Calculated properties

* wurtzite gallium mononitride, Fe_i, charge +3, spin 5/2, about C3v symmetry, nucleus: N with 4 Ga at 1.96 to 2.02 Å, 2.53 Å from the atom with the most spin, mean of 3 alike: HSE06 site-projected net spin of p character (PAW sphere) 0.055 electrons
* gas-phase dissociation MoPhCl5 → MoCl5 + Ph: ωB97M-V//ωB97X-D3(BJ) (remark: not checked against measurements) BDE(0 K) 0.62 eV
* c-boron nitride, Sb_B, defects of charge +2 at 1 × 10²⁰ cm⁻³, no scattering by free electrons or holes: HSE06 (partly with r2SCAN force constants) + T-matrix and Boltzmann transport (remark: the same calculation in r2SCAN missed its lab check on dopants that give free carriers; the defect's scattering is probably a little low; from a small supercell, whose images affect the defect strongly) average rate of phonon scattering by defects at 3 THz 3.6 ns⁻¹, average rate of phonon scattering by defects at 4 THz 24 ns⁻¹, average rate of phonon scattering by defects at 6 THz 970 ns⁻¹, average rate of phonon scattering by defects at 8 THz 120 ns⁻¹, average rate of phonon scattering by defects at 12 THz 75 ns⁻¹, average rate of phonon scattering by defects at 16 THz 100 ns⁻¹
* the reaction Mo(CH2CHCH2)2* + H* → Mo(CH2CHCH2)* + CH3CHCH2* on Mo(110): optB88-vdW//rev-vdW-DF2 (remark: this method puts whole depositions too far uphill) reaction energy at infinite separation of the adsorbed species 0.87 eV
* bare a-InGaZnO4 surface, O atom (bonded to Ru) of intact adsorbed RuO4, coverage 0.86 × 10¹⁴ cm⁻²: PBEsol ΔSCF on r2SCAN+rVV10 geometries (remark: not checked against measurements; one small patch, and a learned potential made the glass; less sure, as electrons probably drifted into a level that the hole pulls down) E_B(O 1s) − E_B(O 1s, O bonded to Ru in RuO4 gas) -2.31 eV
* bare copper(111), reaction Ru(EtCp)2 → C14H17Ru* + H* (by C-H scission; Ru(EtCp)2 = bis(ethylcyclopentadienyl)ruthenium) at a full inhibitor layer of ethanethiol (bound by EtSH → C2H5S* + ½ H2; 6.1 per nm²), less one molecule per cell,, supercell area of 1.48 nm²: r2SCAN+rVV10 Bader charge on the reacting C atom in the transition state -0.18 e, Bader charge on the reacting H atom in the transition state -0.15 e
* monoclinic zirconium(IV) oxide, Ru_Zr, ground-state structure at each charge state q: r2SCAN (remark: not checked against measurements) trace of the relaxation volume tensor for q = -1, E_F at the VBM 0.5 Å^3, relaxation volume in charge state -1 with the Fermi level at the conduction band minimum 0.4 Å^3
* amorphous In-Ga-Zn-O (In:Ga:Zn = 2:1:1), O atom (bonded to 1 In and 2 Ga; 3.64 Å from the defect) at an O vacancy holding one H (charge -1; as H on metal; the missing O was bonded to 1 In and 2 Ga; nearest metals Ga at 1.8 Å, In at 2.1 Å, Ga at 2.7 Å, In at 3.2 Å and Zn at 3.3 Å): r2SCAN (remark: such values missed their lab check; a learned potential made the glass; it may ionize in a larger cell; metals trap two of the electrons, and in HSE06 such forms are almost never as stable as charge +1; includes a lasting rearrangement of the glass) oxygen-17 quadrupolar coupling C_Q 4.48 MHz, asymmetry parameter η of the electric field gradient tensor 0.73
* H/Si(110) (1 ML, one H on each top Si), surface Si atom (bonded to 3 Si, and to O of the adsorbate; 0.1 Å above the adsorbate-free surface's top heavy atom) beside reacted acetylacetone (enol) (turned into C5H9O2 (with H from the slab, on Si)), coverage 0.80 × 10¹⁴ cm⁻²: PBEsol ΔSCF on r2SCAN+rVV10 geometries (remark: other products may be lower) Si 2p3/2 binding energy (referenced to the vacuum level of the adsorbate-free surface, calibrated to one measured line) 104.79 eV, binding energy offset of the silicon 2p3/2 photoemission peak from the substrate's own peak 0.76 eV
* the reaction CH3C(CH2)OH* → CH3C(CH)OH* + H* on Ru(10-15): rev-vdW-DF2 C-H bond length in the transition state (breaking bond) 1.59 Å, modulus of the imaginary harmonic frequency of the transition structure on a rigid slab 853 1/cm, net Bader charge of the adsorbate at the transition state -0.36 e, zero-point energy correction to the forward activation energy -0.15 eV
* gas-phase dissociation W(O)Me2 → W(O)Me + CH3: B2GP-PLYP-D3(BJ)//ωB97X-D3(BJ) (remark: not checked against measurements; a ground state's spin is unsure) BDE(0 K) 3.29 eV
* intermediate in the aqueous cleavage of the Si-C bond of Si(OSiH3)(OH)2-CH3 (a cluster model of a low-k organosilicate) by F⁻, 3 further explicit waters, etchant at 1 mol/L, associative path; at this point: adduct: ωB97M-V/SMD//B3LYP-D4 Si(central)–C(leaving) Wiberg index 0.77, partial charge on the central Si from IAO population analysis 1.80 e, IAO-derived partial atomic charge on the C being displaced -0.92 e, Wiberg bond index (WBI) for the new Si-F bond 0.42